formula	space group	theory	calculated energy gap [eV]
Pb2Ta	P6222	BLYP	0.00
Cd3HgSe3Te	P3m1	HISS	0.76